Computed values

Calculations on a bilayer of SnSSe (S-Sn-Se from the bottom) on PtSe2 midway between AbC AcB and AbC BaC stacking (sites lettered from the bottom, anions in capitals, strained to a common lattice) with rev-vdW-DF2 (remark: not checked against measurements; rough, as the gap is nearly or fully closed; sensitive to the choice of valence shells) yield a stacking energy with respect to AbC AcB of 12.89 meV per unit cell and a d_int (distance between the layers' facing atomic planes) of 3.023 Å.